First-principles data

| crystal | case | method | remark | result |
|---|---|---|---|---|
| perovskite SrHfO3 with 1 Hf replaced by In and 1 O by F in a supercell of 8 formula units | lowest arrangement found, stress-free, space group P1, pseudocubic axes a ≤ b ≤ c, single domain at 0 K and fixed strain | DFT-LDA | the same calculation in r2SCAN+rVV10 missed its lab check | mean static dielectric constant ε_0 24.6; static κ along the a axis 23.3; static permittivity ε_b 23.5; static relative permittivity along the c axis 27.1 |
| (Y, W)-codoped t-HfO2 (P42/nmc) with dopants on 12.5% and 6.25% of cation sites, respectively | stress-free, one quasi-random Hf26Y4W2O64 cell | HSE06 hybrid DFT | the same calculation in r2SCAN+rVV10 missed its lab check; the tetragonal cell is distorted, and is tetragonal only on average | direction-averaged clamped-strain static permittivity 29.0; lowest principal static dielectric constant at constant strain 22.7; intermediate principal value of the clamped static dielectric tensor 31.9; ε_max^S (static, largest principal value) 32.5 |
| tetragonal (P42/nmc) phase of HfO2 with cation-site Y on 3.12% of cation sites and anion-site F on 1.56% of anion sites | stress-free, one quasi-random Hf31YO63F cell | DFT-LDA | the same calculation in r2SCAN+rVV10 missed its lab check; linear only in small fields; functionals disagree widely | direction-averaged clamped-strain static permittivity 58.5; lowest principal static dielectric constant at constant strain 18.5; intermediate principal value of the clamped static dielectric tensor 72.4; ε_max^S (static, largest principal value) 84.5 |
| P21/c HfO2 with 3.12% of the cations replaced by Ba and 3.12% by Mo | stress-free, one quasi-random Hf30BaMoO64 cell | r2SCAN meta-GGA | - | direction-averaged clamped-strain static permittivity 19.5; lowest principal static dielectric constant at constant strain 15.8; intermediate principal value of the clamped static dielectric tensor 20.5; ε_max^S (static, largest principal value) 22.3 |
| Pr-substituted m-phase ZrO2 (P21/c) with a Pr cation fraction of 18.8% and a compensating O-vacancy fraction of 4.69% | stress-free, one quasi-random Zr26Pr6O61 cell | r2SCAN+rVV10 | - | direction-averaged clamped-strain static permittivity 21.0; lowest principal static dielectric constant at constant strain 18.5; intermediate principal value of the clamped static dielectric tensor 21.3; ε_max^S (static, largest principal value) 23.3 |
| t-Hf0.5Zr0.5O2 (space group P42/nmc) co-doped with 6.25% La and 6.25% Y on cation sites plus 3.12% compensating V_O per O site | stress-free, one quasi-random Hf14Zr14La2Y2O62 cell | DFT (PBEsol) | the same calculation in r2SCAN+rVV10 missed its lab check | direction-averaged clamped-strain static permittivity 40.3; lowest principal static dielectric constant at constant strain 27.3; intermediate principal value of the clamped static dielectric tensor 43.5; ε_max^S (static, largest principal value) 50.0 |
| anatase TiO2 with 1 Zn for Ti and 2 Sb for Ti in 16 formula units | lowest arrangement found, stress-free, space group C2, the ideal anatase cell's axes a ≤ b, single domain at 0 K and fixed strain | DFT-LDA | the same calculation in r2SCAN+rVV10 missed its lab check | mean static dielectric constant ε_0 34.9; static κ along the a axis 41.1; static permittivity ε_b 41.1; static relative permittivity along the c axis 22.6 |
| Ba-doped, O-deficient tetragonal Hf0.75Zr0.25O2 (P42/nmc) with Ba on 6.25% of cation sites and compensating vacancies on 3.12% of O sites | stress-free, one quasi-random Hf23Zr7Ba2O62 cell | r2SCAN meta-GGA | the same calculation in r2SCAN+rVV10 missed its lab check; the tetragonal cell is distorted, and is tetragonal only on average; linear only in small fields | direction-averaged clamped-strain static permittivity 29.2; lowest principal static dielectric constant at constant strain 23.2; intermediate principal value of the clamped static dielectric tensor 29.7; ε_max^S (static, largest principal value) 34.6 |
| ZrO2 (polar orthorhombic, No. 29) doped with Ge and Ce on 3.12% and 3.12% of the cation sites respectively | stress-free, one quasi-random Zr30GeCeO64 cell | HSE06 hybrid DFT | - | direction-averaged clamped-strain static permittivity 26.0; long-axis (a) static dielectric constant, strain-clamped 21.2; κ along b (static, fixed strain) 28.1; ε_c at fixed strain (static, polar axis) 28.6 |
| (La, V)-codoped t-HfO2 (P42/nmc) with dopants on 3.12% and 3.12% of cation sites, respectively | stress-free, one quasi-random Hf30LaVO64 cell | r2SCAN+rVV10 | this method missed its lab check; the tetragonal cell is distorted, and is tetragonal only on average; linear only in small fields | direction-averaged clamped-strain static permittivity 35.1; lowest principal static dielectric constant at constant strain 19.5; intermediate principal value of the clamped static dielectric tensor 35.4; ε_max^S (static, largest principal value) 50.6 |
| HfO2 (polar orthorhombic, No. 29) doped with Sc and P on 6.25% and 6.25% of the cation sites respectively | stress-free, one quasi-random Hf28Sc2P2O64 cell | r2SCAN meta-GGA | - | direction-averaged clamped-strain static permittivity 24.8; long-axis (a) static dielectric constant, strain-clamped 19.7; κ along b (static, fixed strain) 26.1; ε_c at fixed strain (static, polar axis) 28.7 |
| P21/c Hf0.5Zr0.5O2 with 3.12% of the cations replaced by Ba and 6.25% by Ta | stress-free, one quasi-random Zr15Hf14Ta2BaO64 cell | DFT-LDA | - | direction-averaged clamped-strain static permittivity 19.5; lowest principal static dielectric constant at constant strain 15.7; intermediate principal value of the clamped static dielectric tensor 20.5; ε_max^S (static, largest principal value) 22.4 |
| (Sc, V)-codoped t-HfO2 (P42/nmc) with dopants on 9.38% and 9.38% of cation sites, respectively | stress-free, one quasi-random Hf26Sc3V3O64 cell | HSE06 hybrid DFT | the same calculation in r2SCAN+rVV10 missed its lab check; the tetragonal cell is distorted, and is tetragonal only on average; the cell is held, and may deform if free; linear only in small fields | direction-averaged clamped-strain static permittivity 38.7; lowest principal static dielectric constant at constant strain 20.8; intermediate principal value of the clamped static dielectric tensor 42.1; ε_max^S (static, largest principal value) 53.2 |
| (Si, Ce)-codoped t-HfO2 (P42/nmc) with dopants on 3.12% and 3.12% of cation sites, respectively | stress-free, one quasi-random Hf30SiCeO64 cell | r2SCAN+rVV10 | this method missed its lab check; the tetragonal cell is distorted, and is tetragonal only on average | direction-averaged clamped-strain static permittivity 29.5; lowest principal static dielectric constant at constant strain 18.9; intermediate principal value of the clamped static dielectric tensor 30.9; ε_max^S (static, largest principal value) 38.9 |
| layered Ruddlesden-Popper perovskite Ba4Hf3O10 | (001) film at -2% biaxial strain, space group Cmce, the ideal Ruddlesden-Popper cell's axes a ≤ b, single domain at 0 K and fixed strain | DFT (PBEsol) | not checked against measurements | mean static dielectric constant ε_0 29.5; static dielectric constant perpendicular to the film 28.6; static κ along the a axis 29.9; static permittivity ε_b 29.9; static relative permittivity along the c axis 28.6 |
| anatase TiO2 supercell of 16 formula units with 2 In and 1 W substituting for Ti | lowest arrangement found, stress-free, space group C2, the ideal anatase cell's axes a ≤ b, single domain at 0 K and fixed strain | DFT (PBEsol) | the same calculation in r2SCAN+rVV10 missed its lab check; the cell is polar, so this may be a frozen ferroelectric's response | mean static dielectric constant ε_0 45.5; static κ along the a axis 55.6; static permittivity ε_b 55.6; static relative permittivity along the c axis 25.2 |